Simulation summary

crystal, space group, case, functional, remark, result
theta-TaN, P-6m2, +3% biaxial strain in the (0001) plane, SevenNet-0 (machine-learned potential), -, lowest Γ-point phonon frequency excluding acoustic modes (imaginary reported as negative) 415.8 1/cm
ordered Hf0.25Zr0.75S2, -, two-dimensional crystal, HSE06, -, ionization energy 7.04 eV
ZrSSe, P3m1, -, optB88-vdW, -, V/N 24.4 Å³ per atom
tetragonal ordered GaP0.5Sb0.5, "P-4m2, tetragonal", -, PBEsol, without LO-TO splitting, top zone-centre optical mode 322 1/cm